(OH + H)/Ge(100)-(2×1) (one pair on each dimer, every OH on the same side of the row), etch step (*Ge)2(*GeH)Ge(OH) + HCl(g) → (*Ge)2(*GeH)GeCl + H2O(g) (HCl replacing OH), at the Ge that starts bonded to O at 1.80, Ge at 2.44, Ge at 2.45 and Ge at 2.52 Å, whose 1.80 Å bond breaks, 1.28 nm² cell / HSE06-D3(BJ)//r²SCAN+rVV10 (remark: r2SCAN+rVV10 missed its lab check on barriers; a higher saddle may lie on the way; the saddle covers only a later part of the step) / activation barrier (from the start of the path): 0.08 eV / transition-state energy (relative to the separated reactants): -0.57 eV / overall barrier (largest rise from any state to a later one, desorption included): 0.58 eV